When the gas-phase dissociative ionization e⁻ + Ta(tBu)F4 → Ta(tBu)F3⁺ (rearranged) + F + 2 e⁻ is calculated with r2SCAN-D4//ωB97X-D3(BJ) (remark: not checked against measurements), the thermochemical threshold Eth(0 K) is 12.55 eV.

We ran B2GP-PLYP-D3(BJ)//ωB97X-D3(BJ) on the gas-phase ion-pair formation e⁻ + FeCp(SiH3)(CO)2 → FeCp(SiH3)(CO)⁻ + CO⁺ + e⁻ (remark: not checked against measurements; the double hybrid and the other functionals disagree; spin-contaminated) and found that its thermochemical threshold Eth(0 K) is 15.91 eV.

When the gas-phase dissociative ionization e⁻ + HfCp2H → HfCp2⁺ + H + 2 e⁻ is calculated with r2SCAN-D4//ωB97X-D3(BJ) (remark: not checked against measurements), the thermochemical threshold Eth(0 K) is 8.66 eV.

When the gas-phase dissociative electron attachment e⁻ + CMe4 → tBu⁻ + CH3 (parent molecule: neopentane) is calculated with CCSD(T)//ωB97X-D3(BJ) (remark: not checked against measurements), the thermochemical threshold Eth(0 K) is 3.72 eV.

When the Co(CO)⁻ + Br dissociation channel of electron attachment to an isolated CoBr(CO) molecule is calculated with ωB97M-V//ωB97X-D3(BJ) (remark: not checked against measurements; unsure, as CCSD(T) disagrees; spin-contaminated), the thermochemical threshold Eth(0 K) is 3.48 eV.

When the gas-phase dissociative electron attachment e⁻ + VMe4 → VMe3⁻ + CH3 is calculated with PBE0-D3(BJ)//ωB97X-D3(BJ) (remark: not checked against measurements), the thermochemical threshold Eth(0 K) is 1.13 eV.

We ran r2SCAN-D4//ωB97X-D3(BJ) on the process ZrF(OH)₃(g) + e⁻ → Zr(OH)₃(g) + F⁺(g) + 2e⁻ (remark: not checked against measurements) and found that its thermochemical threshold Eth(0 K) is 24.18 eV.

When the reaction AsBr₃(g) + e⁻ → AsBr₂(g) + Br⁻(g) is calculated with CCSD(T)//ωB97X-D3(BJ) (remark: not checked against measurements), the thermochemical threshold Eth(0 K) is -0.78 eV.

We ran r2SCAN-D4//ωB97X-D3(BJ) on dissociative electron attachment to gas-phase Nb(NH₂)₅ producing Nb(NH₂)₄⁻ and NH₂ (remark: not checked against measurements; a ground state's spin is unsure) and found that its thermochemical threshold Eth(0 K) is 3.15 eV.

When the reaction CrOBr(g) + e⁻ → CrBr(g) + O⁻(g) is calculated with B2GP-PLYP-D3(BJ)//ωB97X-D3(BJ) (remark: not checked against measurements; spin-contaminated), the thermochemical threshold Eth(0 K) is 3.08 eV.

When the gas-phase dissociative electron attachment e⁻ + MnMe(CO)3 → Mn(CO)3 + CH3⁻ is calculated with r2SCAN-D4//ωB97X-D3(BJ) (remark: not checked against measurements; the double hybrid and the other functionals disagree; a ground state's spin is unsure), the thermochemical threshold Eth(0 K) is 2.27 eV.

When the gas-phase dissociative ionization e⁻ + SnClI → SnCl + I⁺ + 2 e⁻ is calculated with ωB97M-V//ωB97X-D3(BJ) (remark: not checked against measurements), the thermochemical threshold Eth(0 K) is 12.91 eV.